Calculated properties

| formula | system | theory | remark | result |
|---|---|---|---|---|
| (101)-oriented alpha-cristobalite SiO$_2$ with a silanol number of 4.9 OH/nm2 (all single silanols) | reaction O-SnMe(NMe2)2* + NH3 → O-SnMe(NH2)(NMe2)* + HNMe2 (co-reactant's ligand exchange; following O-H* + SnMe(NMe2)3 → O-SnMe(NMe2)2* + HNMe2; the grafted Sn is bonded to one O of the surface), computational cell spanning 1.63 nm^2 | HSE06-D3(BJ)//r2SCAN+rVV10 with a CCSD(T) cluster correction | r2SCAN+rVV10 missed its lab check on barriers; a barrierless path may exist | activation energy E$_a$ measured from the adsorbed state 0.57 eV; TS energy relative to isolated reactants -0.07 eV; reverse barrier from the adsorbed products 0.78 eV; overall barrier E$_b$ (biggest climb from any state to a downstream state, up to and including desorption) 0.90 eV |
| Cl-covered Ge(110) | reaction GeCl2(g) + Cl* → GeCl3* (insertion in a surface bond) at a surface Ge atom, 1.36 nm² simulation cell | ωB97M-V//r2SCAN+rVV10 with a CCSD(T) cluster correction | not checked against measurements; includes the strain of a crowded layer | E$_a$ from the adsorbed state 1.29 eV; E$_{TS}$ relative to separated reactants 0.85 eV; E$_a$,rev 0.28 eV; overall activation energy, largest rise from any state to a later one 1.29 eV |
| β-Si$_3$N$_4$(0001) at surface densities of 6.0 Cl nm⁻² and 6.0 NH nm⁻² | etch step (*N)SiCl3 + HCl(g) + H2O(g) → *NH + H2O(g) + SiCl4(g) (HCl breaking the last Si-N back bond, with H2O as the proton's relay; once the site has reacted with 2 HCl), lateral cell size: 1.50 nm² | r2SCAN+rVV10 | this method missed its lab check on barriers; includes the strain of a crowded layer | E$_a$ (from the adsorbed state) 1.45 eV; TS energy relative to isolated reactants 0.77 eV; reverse barrier from the adsorbed products 2.74 eV; max(E$_{later}$ − E$_{earlier}$) over all pairs of states on the reaction pathway, desorption included 1.45 eV |
| Si(100)-(2×1), with one H on each dimer atom | reaction Si-H* + SiH2(NEt2)2 → Si-NEt2* + SiH3(NEt2) (ligand's swap with surface hydrogen), 1.18 nm² cell | RPBE//r2SCAN+rVV10 | not checked against measurements; a higher saddle may lie on the way; a lower path may exist; crowded by its periodic images | activation energy E$_a$ measured from the adsorbed state 2.02 eV; TS energy relative to isolated reactants 2.52 eV; reverse barrier from the adsorbed products 1.73 eV; overall barrier E$_b$ (biggest climb from any state to a downstream state, up to and including desorption) 2.52 eV |
| hydroxylated α-Al$_2$O$_3$(0001), with 15.3 bridging OH per nm² | reaction O-H* + Ga(NMe2)3 → O-Ga(NMe2)2* + HNMe2 (first ligand exchange), computational cell spanning 1.37 nm^2 | RPBE//r2SCAN+rVV10 | r2SCAN+rVV10 missed its lab check on barriers; a lower path may exist | activation energy E$_a$ measured from the adsorbed state 0.64 eV; TS energy relative to isolated reactants 1.19 eV |
| 2×1 reconstruction of the clean Si(001) surface | reaction SiH3Cl(g) → SiH2Cl* + H* (dissociative adsorption) at neighbouring atoms of two dimers in one row (bare Ge and bare Ge), 2.36 nm² simulation cell | HSE06-D3(BJ)//r2SCAN+rVV10 | r2SCAN+rVV10 missed its lab check on barriers; a state with two lone dangling bonds may have a lower, spin-polarized form | E$_a$ from the adsorbed state 0.69 eV; overall activation energy, largest rise from any state to a later one 0.69 eV |